First-principles data

compound  space group  system  theory  remark  result
dissociation of an isolated AuCl(PF$_3$) molecule into Au(PF$_3$) and Cl⁻ upon capture of a free electron  -  -  B2GP-PLYP-D3(BJ)//ωB97X-D3(BJ)  not checked against measurements  minimum energy thermochemically required for the reaction at 0 K 1.00 eV
Cd-doped m-ZrO$_2$ (P21/c), 9.38 cat% Cd, with 4.69% compensating O vacancies  -  unstressed, disorder represented by a single Zr$_{29}$Cd$_3$O$_{61}$ quasirandom cell  HSE  -  mean static k value at fixed strain 19.9; lowest principal clamped static permittivity ε^S 17.7; median principal value of the static relative permittivity tensor, constant strain 20.3; maximum principal static dielectric constant, strain-clamped 21.8
hexagonal YZnSn  P6$_3$/mmc  r2SCAN-optimized geometry  LAK + Boltzmann transport with a constant relaxation time  the same calculation in r2SCAN missed its lab check on Hall coefficients for a constant mean free path  ordinary low-field Hall coefficient R$_H$ for B ∥ a at 295 K (negative for electrons) -10.2 ×10⁻¹⁰ m³/C; weak-field ordinary Hall constant at 295 K for a c-axis field (positive if hole-like) 10.1 ×10⁻¹⁰ m³/C; direction-averaged ordinary low-field Hall coefficient R$_H$ at 295 K (negative for electrons) -3.46 ×10⁻¹⁰ m³/C
gaseous Ru(CO)(PF3)  -  name: carbonyl(trifluorophosphine)ruthenium  ωB97M-V//ωB97X-D3(BJ)  -  proportion of the additional electron's orbital in the relaxed negative ion not described by the free atoms' occupied shells 7 %; √⟨r²⟩ of the excess-electron orbital at the anion's equilibrium structure 1.9 Å
SiH$_3$Cl_ad → SiH$_3$_ad + Cl_ad on PtSi (011) (Si-terminated, axes b < a < c)  -  -  harmonic transition-state theory on RPBE//rev-vdW-DF2  the reactant is unbound in this method, so this means little  log10(k$_1$/s⁻¹), forward step, T = 200 °C 4.5; log10(k$_1$/s⁻¹), forward step, T = 300 °C 5.7; log10(k$_1$/s⁻¹), forward step, T = 400 °C 6.6
gaseous cyclo[C(CH3)CH2CH2CHCHCH]  -  N$_2$ bath gas at 100 Pa, reactant at 10 Pa  unimolecular rate theory on ωB97M-V//PBE0-D3(BJ)  this method missed its lab check on main-group rates; faster routes may be missing  common logarithm of the upper bound to the total one-step unimolecular thermal decomposition rate in s⁻¹ at 100 °C -27.0; common logarithm of the upper bound to the total one-step unimolecular thermal decomposition rate in s⁻¹ at 200 °C -17.7; common logarithm of the upper bound to the total one-step unimolecular thermal decomposition rate in s⁻¹ at 300 °C -11.7; common logarithm of the upper bound to the total one-step unimolecular thermal decomposition rate in s⁻¹ at 400 °C -7.4; lower bound on decomposition temperature T$_{dec}$, defined by a total one-step unimolecular rate of 0.01 s⁻¹ 590 °C
neutral Cl atom interacting with a neutral Kr atom in vacuum  -  lowest electronic state found, relative to the separated-atom limit  scalar-relativistic Hartree-Fock  not checked against measurements  interatomic potential energy U(r) at r = 0.5 Å 1207.0 eV; interatomic potential energy U(r) at r = 0.6 Å 681.4 eV; interatomic potential energy U(r) at r = 0.7 Å 423.0 eV; interatomic potential energy U(r) at r = 0.8 Å 280.3 eV; interatomic potential energy U(r) at r = 0.9 Å 190.1 eV; interatomic potential energy U(r) at r = 1 Å 129.1 eV
CH$_3$NCH$_2$ on the mixed nitrogen/titanium-terminated TiN (100) surface  -  -  rev-vdW-DF2  -  d(N_ads–Ti_surf), shortest 2.23 Å; longest C-H bond length in the adsorbate 1.10 Å; longest C-N bond length in the adsorbate 1.46 Å
Re substituting for Ti in free-standing monolayer TiS$_3$  -  -  HSE  depends on the cell's size; a hybrid suits the metal reservoir poorly; not checked against measurements  formation energy when neutral (from hcp Re and hcp Ti) 4.13 eV
elementary step TaF$_3$* + * → TaF$_2$* + F* on TaSi$_2$(10$\bar{1}$2) with Si termination  -  -  harmonic transition-state theory on r2SCAN+rVV10//rev-vdW-DF2  the same calculation in rev-vdW-DF2 missed its lab check on barriers  log10(k$_1$/s⁻¹), forward step, T = 200 °C 7.2; log10(k$_1$/s⁻¹), forward step, T = 300 °C 8.3; log10(k$_1$/s⁻¹), forward step, T = 400 °C 9.0; base-10 logarithm of the per-site reverse rate constant in s⁻¹ at 300 °C and unit coverages 6.5; log10 of the probability of reaction per surface impingement from the gas at 300 °C 0.0
cubic C  Fd$\bar{3}$m  substitutional S impurity, q = +1, S = 1/2, n$_{def}$ = 1 × 10²⁰ cm⁻³, no scattering by free electrons or holes  r2SCAN + T-matrix and Boltzmann transport  this method missed its lab check on dopants that give free carriers; leaves out scattering by the defect's spin or reorientation  mean rate of pure mass-difference scattering of phonons by defects at 4 THz 0.13 ns⁻¹; mean rate of pure mass-difference scattering of phonons by defects at 6 THz 0.80 ns⁻¹; mean rate of pure mass-difference scattering of phonons by defects at 8 THz 3.3 ns⁻¹; mean rate of pure mass-difference scattering of phonons by defects at 12 THz 47 ns⁻¹; mean rate of pure mass-difference scattering of phonons by defects at 16 THz 130 ns⁻¹; mean rate of pure mass-difference scattering of phonons by defects at 24 THz 64 ns⁻¹
β-Si$_3$N$_4$  P6$_3$/m  Al-for-Si substitution adjacent to the O interstitial, lowest-energy configuration for each charge state  DD-r2SCAN  not checked against measurements  relaxation volume of the defect with charge -1, electron chemical potential at the VBM 6.5 Å3; relaxation volume in charge state -1 with the Fermi level at the conduction band minimum 4.3 Å3; change in formation energy per unit tensile biaxial strain in the (001) plane for charge state -1 with the Fermi level at the valence band maximum -122 meV/%; strain sensitivity of the defect formation energy under [100] uniaxial tensile stress, signed minimum over orientations (q = -1, Fermi level at VBM) -88 meV/%; maximum strain derivative of the defect formation energy over orientations, uniaxial tension along [100], charge state -1, Fermi level at the VBM -8 meV/%
gas-phase ion-pair formation e⁻ + BMe2(OiPr) → BMe2⁺ + OiPr⁻ + e⁻  -  -  B2GP-PLYP-D3(BJ)//ωB97X-D3(BJ)  not checked against measurements  minimum energy thermochemically required for the reaction at 0 K 10.11 eV
polar orthorhombic (space group No. 29) HfO$_2$ co-substituted with Al (12.5% of cation sites) and Ti (6.25% of cation sites) plus compensating O-site vacancies (3.12% of O sites)  -  unstressed, disorder represented by a single Hf$_{26}$Al$_4$Ti$_2$O$_{62}$ quasirandom cell  HSE  not checked against measurements; the polar phase is strongly distorted  tr(ε$_∞$)/3 4.28
Au self-diffusion along the Σ5 (310)[001] symmetric tilt grain boundary in fcc Au  -  -  GGA-PBEsol  the same calculation in r2SCAN missed its lab check; may depend on the cell's width  E$_m$(V_Au) along [1$\bar{3}$0] 0.47 eV
NiCl$_2$(10$\bar{1}$4)  -  ligand transfer Cl* + Si(CH3)3(NMe2) → NMe2* + SiCl(CH3)3, which hands NMe2 to a top Ni atom (originally bonded to 5 Cl), 1.44 nm² surface cell  r2SCAN+rVV10  its electronic state is in doubt  N-Ni separation at the saddle point (bond formed in the reaction) 1.97 Å; Si-Cl separation at the saddle point (bond formed in the reaction) 2.29 Å; interatomic Si-N distance in the activated complex (bond cleaved by the reaction) 2.71 Å; interatomic Cl-Ni distance in the activated complex (bond cleaved by the reaction) 2.48 Å; lower limit of the imaginary vibrational frequency at the transition state 114 cm⁻¹
Sb-doped m-Hf$_{0.5}$Zr$_{0.5}$O$_2$ (P21/c), 12.5 cat% Sb, with 3.12% compensating O vacancies  -  unstressed, disorder represented by a single Hf$_{14}$Zr$_{14}$Sb$_4$O$_{62}$ quasirandom cell  GGA-PBEsol  not checked against measurements  computed electronic band gap (counting any defect levels) 2.07 eV
Y-doped m-HfO$_2$ (P21/c), 6.25 cat% Y, with 1.56% compensating O vacancies  -  -1% biaxial strain relative to the polar phase's (001) plane, lowest-energy orientation for this phase, one Hf$_{30}$Y$_2$O$_{63}$ SQS cell  r2SCAN+rVV10  not checked against measurements  computed electronic band gap (counting any defect levels) 4.03 eV
an isolated pair of neutral Fe and W atoms  -  lowest electronic state found, relative to the separate atoms  scalar-relativistic LDA  not checked against measurements; lacks spin-orbit coupling, which matters here  interatomic potential energy U(r) at r = 1 Å 120.0 eV; interatomic potential energy U(r) at r = 1.1 Å 67.68 eV; interatomic potential energy U(r) at r = 1.2 Å 36.48 eV; interatomic potential energy U(r) at r = 1.3 Å 17.91 eV; interatomic potential energy U(r) at r = 1.4 Å 7.116 eV; interatomic potential energy U(r) at r = 1.5 Å 1.031 eV
a-In–Ga–Zn–O with cation ratio In:Ga:Zn = 1:3:6  -  H atom (neighbours Ga at 1.55 Å (which has 3 O); nearest O at 2.50 and 2.67 Å) at an O vacancy holding one H (charge +1; as H on metal; the missing O was bonded to 2 Ga and 1 Zn; nearest metals Ga at 1.8 Å, Zn at 2.3 Å, Ga at 2.3 Å, Zn at 3.1 Å and Ga at 3.1 Å)  LAK on r2SCAN geometries  such values missed their lab check, which had only other elements; a learned potential made the glass  ²H C_Q 0.093 MHz; η$_Q$ 0.03
gaseous CCl3O  -  name: trichloromethoxy radical  B2GP-PLYP-D3(BJ)//ωB97X-D3(BJ)  -  EA_adiab 4.91 eV
second transition state in the aqueous cleavage of the Si-O bond of Si(CH3)2F-OSiH3 (a cluster model of a low-k organosilicate) by HF2⁻  -  3 further explicit waters, etchant at 1 mol/L, associative path; at this point: Si-O breaks and H transfer  B3LYP-D4/C-PCM  -  Si–O_LG distance (LG: leaving group) 2.030 Å; imag. freq. (abs. value) 115 cm⁻¹
alpha-Al$_2$O$_3$  -  Ir-for-Al substitution, M$_{tot}$ = 2 μ_B at q = +2, M$_{tot}$ = 1 μ_B at q = +1  DD-r2SCAN  such values missed their lab check  ΔE$_{rel}$ at q = +2, initial geometry q = +1 1.05 eV; Huang–Rhys factor for lattice relaxation after the charge-state change +1 → +2, evaluated in charge state +2 13; ħω_eff, charge state q = +2, along the +2/+1 configuration coordinate 72 meV; ΔE$_{rel}$ at q = +1, initial geometry q = +2 1.10 eV; Huang–Rhys factor for lattice relaxation after the charge-state change +2 → +1, evaluated in charge state +1 14; ħω_eff, charge state q = +1, along the +2/+1 configuration coordinate 71 meV
reaction Al(N(CH3)2)2* + TiCpCl3* → Al(N(CH3)2)2Cl* + TiCpCl2* on Al-terminated Al3Ti(110)  -  -  RPBE//rev-vdW-DF2  this method puts whole depositions too far uphill  energy of reaction with all species adsorbed separately -0.59 eV
gas-phase DI process e⁻ + GaH$_2$(PH$_3$) → 2e⁻ + GaH$_2$⁺ + PH$_3$  -  -  ωB97M-V//ωB97X-D3(BJ)  not checked against measurements  minimum energy thermochemically required for the reaction at 0 K 7.35 eV
bimolecular gas-phase exchange WOCl$_4$ + AlI$_3$ → WOCl$_3$I + AlClI$_2$  -  -  ωB97X-D3(BJ)  -  distance between the newly bonded W and I atoms in the first product 2.62 Å; W-I Mayer BO (bond formed, product 1) 1.12; Hirshfeld partial charge on the W atom of the first product 0.63 e
unsupported ($\bar{1}$11) nanosheet comprising 6 cationic layers of m-HfO$_2$ (P21/c)  -  bare, doped with 1 Ta for Hf and 1 N for O per 44 Å² cell, dopants in the middle layers  r2SCAN on r2SCAN+rVV10 geometries  not checked against measurements  solution energy (taking up monoclinic TaON and giving off monoclinic HfO2) 0.497 eV per Ta; absolute difference in vacuum-level step between the doped and undoped films 0.15 eV
a-In–Ga–Zn–O with cation ratio In:Ga:Zn = 2:1:1  -  Zn atom (neighbours O at 1.87, 1.95, 1.97 and 2.12 Å; nearest metal Zn at 2.87 Å; 4.55 Å from the defect) at interstitial H (charge 0; as H on metal; nearest metals In at 1.9 Å, Ga at 2.5 Å, In at 3.0 Å, Zn at 3.2 Å and In at 3.3 Å)  r²SCAN  a learned potential made the glass; the structure isn't a minimum in HSE06; this form is never the stable one in HSE06  s-projected atomic spin population (PAW sphere) -0.001 electrons; atomic p spin population (PAW sphere) 0.001 electrons; d contribution to the atomic spin moment inside the PAW sphere 0.009 electrons
adsorbate-free CoSi$_2$(111) cut to expose an intact Si-Co-Si sandwich layer  -  C atom (bonded to 2 H, C and Al; one of 2 alike) of intact adsorbed AlEt3, adsorption density 0.91 nm⁻²  r2SCAN+rVV10  at best metastable, as a reacted form is lower  shortest C–H bond 1.09 Å; maximum C–H bond length 1.10 Å; C-C bond distance 1.53 Å; C–Al bond length 1.99 Å; z − z(top heavy atom of the adsorbate-free surface) 3.2 Å
amorphous InGaZnO4 of low density (5.53 g/cm³)  -  Zn atom (bonded to 5 O; to 4 O without the defect; 3.97 Å from the defect) at an O vacancy (charge +2; the missing O was bonded to 2 In and 1 Ga; nearest metals In at 2.1 Å, In at 2.5 Å, Ga at 2.6 Å, Ga at 3.2 Å and Zn at 3.6 Å)  HSE06 on r2SCAN geometries  such values missed their lab check; a learned potential made the glass; includes a lasting rearrangement of the glass  C_Q (e²qQ/h) of ⁶⁷Zn -29.8 MHz
free-standing (111) slab of nonpolar orthorhombic (Pbcn) ZrO$_2$ with 5 cation layers  -  Miller indices referred to a 5.0 × 5.6 × 5.2 Å cell, 4 H$_2$O adsorbed per 48 Å² surface cell on each side  r2SCAN on r2SCAN+rVV10 geometries  not checked against measurements; the Pbcn crystal isn't quite a minimum  energy above the monoclinic bulk (space group P21/c), with H$_2$O referenced to the free molecule at 0 K 25.4 meV per cation
amorphous SiO2 with 4.1 OH per nm²  -  RuO4 adsorbed on a full inhibitor layer of benzotriazole (bound by benzotriazole + OH* → C6H4N3* + H2O; 2.1 per nm²), 1.45 nm² cell  rev-vdW-DF2//r2SCAN+rVV10  not checked against measurements; one patch of a glass that a learned potential made; the slab has a lower form  non-dissociative adsorption energy (negative if bound) -0.51 eV